Ag₂Sc (space group I4/mmm, no. 139)
functional: vdW-DF-cx
formation energy per atom: -0.34 eV atom⁻¹

In₅RhCe (space group P4/mmm, no. 123)
functional: HSE06+D3
formation energy per atom: -0.66 eV atom⁻¹